We ran PBEsol on an isolated sheet of NiCl2 (nickel chloride) (under an in-plane biaxial strain of -1.2%) and found that its mean distance to the nearest neighbour is 2.347 Å, its height between the outermost atoms is 2.616 Å, its shortest distance from Ni to its first shell of neighbours is 2.347 Å and its longest distance from Ni to its first shell of neighbours is 2.347 Å.
When SrZnAsF [P4/nmm] (on the lattice of SrZnPF) is calculated with PBEsol, the mean distance to the nearest neighbour is 2.476 Å and the mean distance from the As site to its 4 nearest neighbours is 2.524 Å.
We ran PBEsol on Ag2Mg [Fd-3m] (fixed MgCu2 cell) and found that its mean distance to the nearest neighbour is 2.596 Å and its mean distance from the Ag site to its 6 nearest neighbours is 2.455 Å.
When an isolated sheet of HfPtSe3Te (under an in-plane biaxial strain of +1.6%) is calculated with PBEsol, the mean distance to the nearest neighbour is 2.577 Å, the height between the outermost atoms is 3.670 Å, the shortest distance from Se to its first shell of neighbours is 2.521 Å and the longest distance from Se to its first shell of neighbours is 2.745 Å.
We ran rev-vdW-DF2 on MnNi2S6Sn [Cm] ((001)-plane biaxial strain: +3%, cell clamped out of plane) and found that its mean distance to the nearest neighbour is 2.238 Å, its shortest distance from S to its first shell of neighbours is 2.079 Å and its longest distance from S to its first shell of neighbours is 2.613 Å.
When stishovite (silica) [P4_2/mnm] (applied [001]–[110] shear of +2.25%) is calculated with LDA, the mean distance to the nearest neighbour is 1.755 Å, the shortest distance from O to its first shell of neighbours is 1.748 Å and the longest distance from O to its first shell of neighbours is 1.802 Å.
We ran PBEsol on half-Heusler AsCoTi (applied [001]–[110] shear of +3%) and found that its mean distance to the nearest neighbour is 2.371 Å, its shortest distance from Ti to its first shell of neighbours is 2.367 Å and its longest distance from Ti to its first shell of neighbours is 2.429 Å.
When ordered ScIn0.5Ga0.5S3 [Cm] ((001)-plane biaxial strain: +2%, cell clamped out of plane) is calculated with PBEsol, the mean distance to the nearest neighbour is 2.405 Å, the shortest distance from In to its first shell of neighbours is 2.449 Å and the longest distance from In to its first shell of neighbours is 2.839 Å.
We ran PBEsol on an isolated sheet of Se4SnZr (under an in-plane biaxial strain of +2%) and found that its mean distance to the nearest neighbour is 2.694 Å, its height between the outermost atoms is 3.130 Å, its shortest distance from Se to its first shell of neighbours is 2.683 Å and its longest distance from Se to its first shell of neighbours is 2.798 Å.
We ran PBEsol on B2 RuAl [Pm-3m] (+2% biaxial strain in the (111) plane, other dimensions held) and found that its mean distance to the nearest neighbour is 2.577 Å, its shortest distance from Ru to its first shell of neighbours is 2.577 Å and its longest distance from Ru to its first shell of neighbours is 2.623 Å.
We ran PBE on AuF4Sc [R-3m] (fixed ScAgF4 cell) and found that its mean distance to the nearest neighbour is 2.169 Å and its mean distance from the Au site to its 8 nearest neighbours is 2.628 Å.
When O2STiY [P4/mmm] (fixed PrTiO2S cell) is calculated with PBE, the mean distance to the nearest neighbour is 2.233 Å and the mean distance from the Y site to its 12 nearest neighbours is 3.014 Å.
When ordered InTe0.5S0.5 [Fmmm] (applied [100]–[010] shear of +2.4%) is calculated with LDA, the mean distance to the nearest neighbour is 2.772 Å, the shortest distance from Te to its first shell of neighbours is 2.791 Å and the longest distance from Te to its first shell of neighbours is 2.791 Å.
When Ta2TiW3 [P2/m] ((100)-plane biaxial strain: +2.4%, cell clamped out of plane) is calculated with r2SCAN, the mean distance to the nearest neighbour is 2.789 Å, the shortest distance from W to its first shell of neighbours is 2.780 Å and the longest distance from W to its first shell of neighbours is 3.293 Å.
We ran PBEsol on Ni5Pd2PtSi8 [Pm] ((100)-plane biaxial strain: -4.5%, cell clamped out of plane) and found that its mean distance to the nearest neighbour is 2.253 Å, its shortest distance from Pt to its first shell of neighbours is 2.341 Å and its longest distance from Pt to its first shell of neighbours is 2.752 Å.
We ran PBEsol on AlC2Ta3 [P6_3/mmc] ((0001)-plane biaxial strain: +2%, cell clamped out of plane) and found that its mean distance to the nearest neighbour is 2.315 Å, its shortest distance from Al to its first shell of neighbours is 2.881 Å and its longest distance from Al to its first shell of neighbours is 3.139 Å.
We ran PBEsol on ScC2 [P6/mmm] (on the lattice of ScB2) and found that its mean distance to the nearest neighbour is 2.041 Å and its mean distance from the C site to its 3 nearest neighbours is 1.806 Å.
We ran PBE on TaNb4CN4 [P3m1] (+4.5% shear strain between [11-20] and [0001]) and found that its mean distance to the nearest neighbour is 2.189 Å, its shortest distance from Ta to its first shell of neighbours is 2.181 Å and its longest distance from Ta to its first shell of neighbours is 2.280 Å.
We ran PBE on CdGeNP [P3m1] (fixed CdGeNAs cell) and found that its mean distance to the nearest neighbour is 2.112 Å and its mean distance from the P site to its 4 nearest neighbours is 2.531 Å.
We ran PBEsol on Cu2TaTi [Pmmm] (fixed TiTaAl2 cell) and found that its mean distance to the nearest neighbour is 2.786 Å and its mean distance from the Cu site to its 12 nearest neighbours is 2.831 Å.
We ran PBEsol on GePdRuSi [Pmn2_1] (fixed RuNiGeSi cell) and found that its mean distance to the nearest neighbour is 2.382 Å and its mean distance from the Pd site to its 12 nearest neighbours is 2.685 Å.
When Cd2Mn3O8 [C2/m] (fixed Zn2Mn3O8 cell) is calculated with PBEsol, the mean distance to the nearest neighbour is 1.875 Å and the mean distance from the Cd site to its 5 nearest neighbours is 2.147 Å.
We ran PBE on an isolated sheet of O6SnSr5 and found that its mean distance to the nearest neighbour is 2.319 Å, its height between the outermost atoms is 1.958 Å, its lattice constant a is 4.703 Å, its lattice constant b is 12.52 Å and its mean distance from the Sr site to its 4 nearest neighbours is 2.419 Å.
When Si3N4 (silicon nitride) [I-43d] (fixed Ge3N4 cell) is calculated with PBE, the mean distance to the nearest neighbour is 1.864 Å and the mean distance from the Si site to its 4 nearest neighbours is 1.864 Å.
We ran PBE+D3(BJ) on ordered In0.5Ga0.5Se0.5Te0.5 [P3m1] (applied [11-20]–[1-100] shear of +1.8%) and found that its mean distance to the nearest neighbour is 2.633 Å, its shortest distance from Ga to its first shell of neighbours is 2.455 Å and its longest distance from Ga to its first shell of neighbours is 2.682 Å.
We ran r2SCAN on NaCuAs [P63/mmc] (on the lattice of NaAgAs) and found that its mean distance to the nearest neighbour is 2.818 Å and its mean distance from the Cu site to its 3 nearest neighbours is 2.677 Å.
We ran r2SCAN on an isolated sheet of I2Te2Zr (fixed ThTe2I2 cell) and found that its mean distance to the nearest neighbour is 2.896 Å, its height between the outermost atoms is 4.634 Å and its mean distance from the Zr site to its 8 nearest neighbours is 3.081 Å.
We ran PBEsol on AlMnY [P4/nmm] (fixed YMnSi cell) and found that its mean distance to the nearest neighbour is 2.594 Å and its mean distance from the Al site to its 4 nearest neighbours is 2.454 Å.
We ran r2SCAN on ordered W0.6Mo0.4 [C2/m] ((001)-plane biaxial strain: +1.6%, cell clamped out of plane) and found that its mean distance to the nearest neighbour is 2.761 Å, its shortest distance from W to its first shell of neighbours is 2.761 Å and its longest distance from W to its first shell of neighbours is 2.781 Å.
When AgAlSn [I4mm] (fixed AgInSn cell) is calculated with PBEsol, the mean distance to the nearest neighbour is 2.952 Å and the mean distance from the Al site to its 12 nearest neighbours is 3.125 Å.
We ran PBEsol on ordered Si0.0625Ge0.9375 [P3m1] ((0001)-plane biaxial strain: +2%, cell clamped out of plane) and found that its mean distance to the nearest neighbour is 2.476 Å, its shortest distance from Si to its first shell of neighbours is 2.444 Å and its longest distance from Si to its first shell of neighbours is 2.476 Å.
We ran PBE on As2Ga3P [Imm2] (fixed In3PAs2 cell) and found that its mean distance to the nearest neighbour is 2.607 Å and its mean distance from the Ga site to its 4 nearest neighbours is 2.646 Å.